Simulation summary

amorphous Al2O3 with 7.2 OH per nm², reaction Mo(CO)6 → Mo(CO)5* + CO at a full inhibitor layer of methanethiol (bound by MeSH + OH* → CH3S* + H2O; 4.5 per nm²), 1.11 nm² cell / HSE06-D3(BJ)//r²SCAN+rVV10 (remark: not checked against measurements; one patch of a glass that a learned potential made; the slab has a lower form) / ΔE_r for forming the adsorbed products from the non-interacting reactants: 1.14 eV / reaction energy to the fully separated products, referenced to the separated reactants: 1.34 eV
the reaction Al(CH3CH(CH2)CH3)(Cp)* → Al(CH3CH(CH2)CH3)* + (Cp)* on Al/Ni-terminated NiAl(110) / optB88-vdW//rev-vdW-DF2 (remark: this method puts whole depositions too far uphill) / reaction energy with each species adsorbed separately: 0.07 eV
reaction Ir(C2H4)2(Cp)* + H* → Ir(C2H4)2* + CpH* on Al/Ir-terminated IrAl(110) / optB88-vdW//rev-vdW-DF2 (remark: this method puts whole depositions too far uphill) / reaction energy with each species adsorbed separately: -2.03 eV
bare Mo(110) slab, reaction Mo(PhEt)2 → C16H19Mo* + H* (by C-H scission; Mo(PhEt)2 = bis(ethylbenzene)molybdenum) at a full inhibitor layer of aniline (bound by aniline → C6H6N* + ½ H2; 2.6 per nm²), 1.54 nm² periodic slab model / optB88-vdW//r²SCAN+rVV10 (remark: not checked against measurements; a spectator ligand has slipped on or left its metal; a structure isn't fully relaxed; other bonds change too; the inhibitors move aside, over an unknown barrier) / ΔE_r for forming the adsorbed products from the non-interacting reactants: -0.32 eV
surface decomposition of SiCl3* to SiCl2* + Cl* on the Si termination of Mo3Si(110) / r²SCAN+rVV10//rev-vdW-DF2 (remark: not checked against measurements) / reaction energy with each species adsorbed separately: 0.09 eV
elementary step SiF2CH3* + * → CH3* + SiF2* on W(110) / RPBE//rev-vdW-DF2 (remark: not checked against measurements) / reaction energy with each species adsorbed separately: -0.06 eV
the reaction CH3CHOH* → CH2CHOH* + H* on Ru(0001) / rev-vdW-DF2 (remark: not checked against measurements) / reaction energy with each species adsorbed separately: -0.43 eV
bare Cu(111), reaction Ta(NMe2)5 → C10H29N5Ta* + H* (by C-H scission; Ta(NMe2)5 = pentakis(dimethylamido)tantalum), 0.88 nm² cell / optB88-vdW//r²SCAN+rVV10 (remark: not checked against measurements) / ΔE_r for forming the adsorbed products from the non-interacting reactants: -0.72 eV
H-elimination step cyclo[CH(O)CH2CH2CHCHCH]* → cyclo[CH(O)CH2CHCHCHCH]* + H* on an Rh(111) slab / r²SCAN+rVV10//rev-vdW-DF2 (remark: not checked against measurements; the slab's lower magnetic state isn't used) / reaction energy with each species adsorbed separately: -0.26 eV
CH3CH(CH)NC(CH3)NCH(CH2)CH3* → CH3CH(CH)NC(CH3)NCH(CH)CH3* + H* on Co(0001) / optB88-vdW//rev-vdW-DF2 (remark: not checked against measurements) / reaction energy with each species adsorbed separately: -0.17 eV
surface decomposition of CH2NCH* to CH2NC* + H* on the Si termination of NiSi2(111) / optB88-vdW//rev-vdW-DF2 (remark: not checked against measurements; the surface itself rearranges) / reaction energy with each species adsorbed separately: 0.42 eV
the reaction Ti(N(CH3)2)2Cl* → Ti(N(CH3)2)Cl* + N(CH3)2* on Al-terminated Al3Ti(110) / rev-vdW-DF2 (remark: this method puts whole depositions too far uphill; the program warned about an electronic state) / reaction energy with each species adsorbed separately: 0.09 eV